* polar orthorhombic (Pca2_1) HfO2, Gd on 12.5% of cation sites, Si on 6.25% of cation sites, compensating O vacancies on 3.12% of O sites, stress-free, one quasi-random Hf26Gd4Si2O62 cell: r2SCAN+rVV10 (remark: the polar phase is strongly distorted) d_mean(O), bond length 2.064 Å